Q: What does HSE06 on r²SCAN geometries give for an O atom (bonded to 1 In, 1 Ga and 1 Zn; 3.97 Å from the defect) at an O vacancy holding one H (charge +1; as H on metal; the missing O was bonded to 1 In, 1 Ga and 1 Zn; nearest metals In at 2.0 Å, Zn at 2.0 Å, Ga at 3.4 Å, In at 3.6 Å and Zn at 4.1 Å) in low-density a-InGaZnO4 (ρ = 4.75 g/cm³) (remark: such values missed their lab check; a learned potential made the glass)?
A: The ¹⁷O C_Q is -6.14 MHz.